## rhombohedral BaTiO3 (space group R3m), Ru on Ti's site
DD-RSH-CAM results
emission width at 300 K (electron capture at charge +1): 0.70 eV

## SiICH₃(ads) → SiCH₃(ads) + I(ads) on C54-TiSi₂(131) (Si/Ti termination, a < b < c)
rev-vdW-DF2 results
Si-I distance in the transition state (breaking bond): 2.86 Å
magnitude of the transition state's imaginary frequency (rigid slab): 41 cm-1
net Bader charge on the adsorbate in the transition state: -0.38 e
zero-point correction to the forward barrier: 0.00 eV

## intermediate of the gas-phase ligand exchange Pt(acac)2 + SiH(CH3)3 → PtH(acac) + Si(CH3)3(OC(CH3)(CHC(CH3)(O))), singlet, whose only reacting bonds are the old Pt-O and the new Pt-H; acac: acetylacetonate
PBE0-D3(BJ)//ωB97X-D3(BJ) results
remark: not checked against measurements
enthalpy at 298 K relative to the separated reactants: -50.8 kJ/mol

## rhombohedral LiTaO₃ (lithium metatantalate) (space group R3c, No. 161), LiNbO₃ structure, (0001) biaxial tension, equal in-plane strains, zero out-of-plane normal stress
DFT-PBEsol results
remark: not checked against measurements; the functionals may not fail in the same way; in r2SCAN an instability sets in before the peak
ideal biaxial strength (first peak of the true stress): 11.6 GPa
engineering biaxial strain at the peak stress: 10 %

## reaction Rh(EtCp)(CO)2* → Rh(CO)2* + (EtCp)* on Rh(111) precovered with 7.6 CO per nm², surface cell area 1.57 nm²
optB88-vdW//rev-vdW-DF2 results
remark: the same calculation in rev-vdW-DF2 missed its lab check on clean surfaces' barriers; only an estimate, as no saddle converged
activation barrier from the adsorbed reactant: 2.84 eV
energy of the transition state less that on the clean surface, both relative to the gas: 2.83 eV

## Si(111)(2×2) + 10.4 Br/nm², adsorbed on the bare adatom–rest-atom surface, reaction Br(g) → Br(surface), 1.53 nm² surface cell
rev-vdW-DF2//r²SCAN+rVV10 results
remark: r2SCAN+rVV10 missed its lab check on metals; a rebuilt layer, which a real surface needn't reach
mean reaction energy (from zero up to this coverage): -3.11 eV

## (101)-oriented α-cristobalite SiO₂ with a single-silanol surface concentration of 4.9 × 10¹⁴ cm⁻², O atom (in C8H23OSb2Si2; bonded to C and Sb; accepting an H bond from O) of the adsorbed product of the step O-Sb(OEt)2* + Sb(SiMe3)3 → O-Sb(OEt)(Sb(SiMe3)2)* + SiMe3(OEt) (earlier: Sb(OEt)3 binds at O-H and loses OEt as EtOH), at a coverage of 0.61/nm²
r²SCAN ΔSCF on r²SCAN+rVV10 geometries results
remark: not checked against measurements; the product may have lower forms
initial-state part of the O 1s shift (relative to O bonded to C and Sb in gaseous Sb(OEt)3): 1.12 eV

## zinc-blende GaAs (space group F-43m), Pd on Ga's site, charge 0, spin 3/2, about Td symmetry, nucleus: Pd with 4 As at 2.45 to 2.46 Å, part of the defect and with the most spin
DD-PBE0 on HSE06 geometries results
remark: the ground state is unsure
net spin on the atom (in its Voronoi cell): 0.812 electrons

## reaction Hf(N(CH3)2)(NH3)(Cp)* → Hf(N(CH3)2)(NH2)(Cp)* + H* on Hf/N-terminated HfN(100)
RPBE//rev-vdW-DF2 results
remark: the barrier may be too low, as DFT didn't follow the whole path
activation barrier from the adsorbed reactant: 0.51 eV

## cubic MgO (magnesia) (space group Fm3̄m, No. 225), Sb(Mg), BTE-RTA, T = 300 K, q = -1, n_def = 1e20 cm⁻³, carrier-phonon scattering not included
PBEsol (partly with r²SCAN force constants) + T-matrix and Boltzmann transport results
remark: the same calculation in r2SCAN missed its lab check on dopants that give free carriers; the defect's scattering is probably a little low; may not be converged in the phonon mesh
phonon frequency (below which 50% of the heat is carried): 7.7 THz
phonon mean free path (below which 50% of the heat is carried): 10 nm

## amorphous phase of In-Ga-Zn-O with 3:2:1 cation stoichiometry, Ga atom (bonded to 4 O; 3.56 Å from the defect) at an O vacancy (charge +2; the missing O was bonded to 1 In, 1 Ga and 1 Zn; nearest metals Ga at 2.2 Å, In at 2.5 Å, Zn at 2.6 Å, In at 3.1 Å and Ga at 3.5 Å)
HSE06 on r²SCAN geometries results
remark: such values missed their lab check; a learned potential made the glass; the sign means little, as η is near 1
quadrupole coupling C_Q of ⁷¹Ga: 21.5 MHz

## amorphous phase of In-Ga-Zn-O with 1:3:6 cation stoichiometry, Zn atom (with a share of the trapped electrons; neighbours O at 1.85, 1.85 and 1.99 Å; nearest metal Ga at 2.83 Å; 2.65 Å from the defect) at an O vacancy (charge 0; the missing O was bonded to 4 Zn; nearest metals Zn at 1.6 Å, Zn at 1.8 Å, Zn at 1.9 Å, Zn at 2.6 Å and Ga at 3.5 Å)
r²SCAN ΔSCF results
remark: not checked against measurements; a learned potential made the glass
core-level Zn 2p binding-energy shift (relative to its element's mean in the defect-free film): 0.43 eV

## bare Ru(0001), band of the symmetric C-H stretch of CH3 bonded to three Ru (one mode per cell) at the reacting site after the step OMe* → O* + CH3* (earlier: OMe is adsorbed alone), 1.0 nm² cell
r²SCAN+rVV10 results
remark: not checked against measurements; the product may have lower forms
infrared intensity (per cell, field normal to the surface): 0.1 km/mol

## C (space group Fd-3m), Pd on C's site, charge -1, spin 3/2, about Td symmetry, nucleus: C with 4 C at 1.49 to 1.56 Å, 2.58 Å from the atom with the most spin, mean of 12 alike
DFT-HSE06 results
isotropic ¹³C hyperfine coupling a: -3.41 MHz
axial ¹³C hyperfine coupling b (A∥ = a + 2b): 0.50 MHz
net spin on the atom (in its Voronoi cell): 0.010 electrons
net s spin on the atom (in its PAW sphere): -0.002 electrons
net p spin on the atom (in its PAW sphere): -0.009 electrons

## the transition state of the gas-phase ligand exchange Ru(acac)2(CO)2 + Al(CH3)2Cl → Ru(acac)Cl(CO)2 + Al(acac)(CH3)2, singlet path, step 1 of 2; acac: acetylacetonate
ωB97X-V results
Ru-O distance (bond that the reaction breaks): 2.09 Å
Ru-O Mayer bond order (bond that the reaction breaks): 0.48
Al-Cl distance (bond that the reaction breaks): 2.21 Å
Al-Cl Mayer bond order (bond that the reaction breaks): 0.83
Ru-Cl distance (bond that the reaction forms): 3.06 Å
Ru-Cl Mayer bond order (bond that the reaction forms): 0.20

## amorphous phase of GeSe, reaction Ge-Se + H2 → Ge-H + H-Se of one molecule with one Ge-Se bond, one bond picked for low TS energy, r = 2.48 Å, attacked Ge coordination: 2 Se + 2 Ge, leaving Se coordination: 2 Ge, angle at leaving atom: 86°
PBE0-D3(BJ) on r²SCAN+rVV10 geometries results
remark: a learned potential made the glass
computed gap of the cell at Γ (before the molecule comes): 1.92 eV
computed gap of the cell at Γ (with the molecule beside it, before it reacts): 1.94 eV
computed gap of the cell at Γ (at the transition state): 2.02 eV
computed gap of the cell at Γ (in the product): 1.90 eV

## Sr incorporated in place of Hf in a stack of (010)-oriented monoclinic HfO₂ between (110)-oriented molybdenum electrodes with 5.6 additional O per nm², interface 1, 2.9 Å from the electrode's outer plane, site bound to 7 O, 9.4×10¹³ /cm²
DFT-r2SCAN results
remark: one site in one model
number of Bader electrons that the electrode gains from the defect: -0.84
length of the Sr atom's shortest bond, to O: 2.330 Å
Bader charge of the Sr atom: 1.57 e

## aminated monoclinic HfO2(001), with 3.8 bridging NH2 and 3.8 bridging OH per nm², surface Hf atom (bonded to 5 O and N, and to Cl of the adsorbate; 1.2 Å below the adsorbate-free surface's top heavy atom) beside reacted HCl (split into Cl (on Hf) and H (on O)), coverage 0.95 per nm²
HSE06 ΔSCF on r²SCAN+rVV10 geometries results
remark: its lab check passed, but had no case like this; the surface is metastable, as it has a lower form; other products may be lower; less sure for a transition metal in a compound
core-level Hf 4f7/2 binding-energy shift (relative to the substrate's own line): 0.20 eV

## Al4Sb3As (space group P-43m), interstitial B, an ordered alloy
DFT-HSE06 results
remark: a lower state may be missing; a charge may not be stable; this method missed its lab check on levels
zero phonon line (hole capture at charge 0): 1.00 eV
relaxation energy (hole capture at charge 0): 0.47 eV
mean phonon energy (hole capture at charge 0): 20 meV
lower bound on the Huang Rhys factor (hole capture at charge 0): 23.7
classical barrier to nonradiative capture (hole capture at charge 0): 0.15 eV
emission peak if radiative (hole capture at charge 0): 0.53 eV

## Ga₂O₃ (amorphous), O atom (of a hydroxyl; neighbours Ga at 1.85 Å (which has 4 O), Ga at 1.93 Å (5 O); H at 1.021 Å; 1.02 Å from the defect) at interstitial H (charge +1; as a hydroxyl; nearest metals Ga at 2.3 Å, Ga at 2.3 Å, Ga at 2.5 Å, Ga at 2.5 Å and Ga at 3.1 Å)
DFT-r2SCAN results
remark: such values missed their lab check; a learned potential made the glass
quadrupole coupling C_Q of ¹⁷O: 5.87 MHz
field-gradient asymmetry η: 0.47

## Na substituting for Ni in amorphous Ni₅₅W₄₅, mean of the per-site values
RPBE on r²SCAN geometries results
remark: not checked against measurements; a learned potential made the glass
substitution energy (against bulk Na and bulk Ni): 3.32 eV

## Si₂Cl₆ decomposition (Si₂Cl₆* → 2 SiCl₃*) on Si-terminated NbSi₂(101̄2) predosed with 3.3 N(CH₃)₂ per nm², surface cell area 1.53 nm²
RPBE//rev-vdW-DF2 results
remark: the surface itself rearranges; the layer rearranges into a higher form than its reference, and a lower one may exist; the search may have missed a lower arrangement of the layer; a lower path, on which other bonds change too, may exist; only an estimate, as no saddle converged
energy of the transition state relative to the gas-phase reactant: 4.35 eV

## hydrogen-terminated Ge(111) surface, reaction GaCl3(g) + H* → GaCl2* + HCl(g) (exchange with a surface group; the two bonds swap partners) at a surface Ge atom, 1.25 nm² surface cell
transition-state theory on RPBE//r²SCAN+rVV10 results
remark: not checked against measurements
log10 of the rate of crossing the barrier in s⁻¹ (from the gas at 1 Torr, per free site, 300 °C): -9.6
log10 of the rate of crossing the barrier in s⁻¹ (from the gas at 1 Torr, per free site, 400 °C): -7.8
log10 of the rate of crossing the barrier in s⁻¹ (from the gas at 1 Torr, per free site, 500 °C): -6.5

## wurtzite gallium(III) nitride, Rh(Ga), charge 0, spin 1, about C3v symmetry, nucleus: Ga with 4 N at 1.94 to 1.96 Å, 3.15 Å from the atom with the most spin, mean of 3 alike
r²SCAN on HSE06 geometries results
quadrupole coupling eQVzz/h of ⁶⁹Ga: -3.18 MHz
net spin on the atom (in its Voronoi cell): 0.000 electrons

## intermediate in the insertion reaction B(CH₃)₃ + GeH₂ → CH₃B(CH₃)GeH₂CH₃ in the gas phase, spin multiplicity 1, containing both the breaking and the forming bonds
PW6B95-D3(BJ)//ωB97X-D3(BJ) results
remark: not checked against measurements
enthalpy at 298 K relative to the separated reactants: -57.8 kJ/mol

## wurtzite beryllia (space group P6₃mc, No. 186), titanium hopping between interstitial positions, path: the lowest for long-range travel within one plane, charge +2
DFT-HSE06 results
remark: not checked against measurements
migration barrier: 1.13 eV
migration volume (positive if pressure raises the barrier): -0.5 Å³

## amorphous phase of In-Ga-Zn-O with 2:1:3 cation stoichiometry, O atom (bonded to 2 In and 2 Zn; 3.29 Å from the defect) at an O vacancy holding one H (charge +1; as H on metal; the missing O was bonded to 2 In and 2 Zn; nearest metals Zn at 1.8 Å, In at 2.0 Å, In at 2.5 Å, Zn at 2.7 Å and In at 3.5 Å)
LAK on r²SCAN geometries results
remark: such values missed their lab check; a learned potential made the glass; the sign means little, as η is near 1
quadrupole coupling C_Q of ¹⁷O: -1.63 MHz

## substitutional Al on an Zr site near the amorphous ZrO₂/amorphous Al₂O₃ interface, 4.7 Å from interface 1 in a-ZrO₂, coordinated by 6 O
TASK results
remark: one site in one model; a metastable level in HSE06; the glass itself may hold the carrier; the same calculation in HSE06 missed its lab check
transition level above valence band of amorphous ZrO2 (0/-1): 0.11 eV

## the reaction Ir(acac)(CO)2* → Ir(CH3C(O)CC(CH3)O)(CO)2* + H* on Ir(211) precovered with 7.7 NH per nm², 1.82 nm² cell, acac: acetylacetonate
harmonic transition-state theory on RPBE//rev-vdW-DF2 results
remark: the barrier may be far too high, as the path may not begin at the reactant's lowest pose; may be too fast, as any rise to the separated fragments isn't counted
log10 of the reaction probability per collision from the gas (300 °C, if the layer doesn't block it): -18.8

## indium zinc oxide (amorphous, 1 In per 3 Zn), In atom (neighbours O at 2.05, 2.07, 2.17, 2.28, 2.35 and 2.47 Å; nearest metal Zn at 3.18 Å), no defects, quench #5
LAK ΔSCF on r²SCAN geometries results
remark: not checked against measurements; a learned potential made the glass
core-level In 3d binding-energy shift (relative to its element's mean in the defect-free film): 0.00 eV

## dissociation of adsorbed Ni(CH₂CHCH₂)₂ into Ni(CH₂CHCH₂)(CH₂CCH₂)* and H* on Ni-terminated δ-Ni₂Si(100) (lattice parameters b < a < c) bearing 13.4 Si atoms per nm², surface cell area 1.05 nm²
optB88-vdW//rev-vdW-DF2 results
remark: the same calculation in rev-vdW-DF2 missed its lab check on clean surfaces' barriers; the surface itself rearranges; the barrier may be far too high, as the path may not begin at the reactant's lowest pose; DFT didn't follow the whole path
activation barrier from the adsorbed reactant: 1.49 eV

## Si/Ti-terminated Ti₅Si₃(0001) with one Ti atom 5.1 Å below the surface replaced by Mg
r²SCAN+rVV10 on rescaled rev-vdW-DF2 geometries results
remark: the same calculation in rev-vdW-DF2 missed its lab check on pure metals; the slab may have a lower magnetic state
substitution energy (Mg taken from solid Mg, Ti returned to solid Ti): 1.47 eV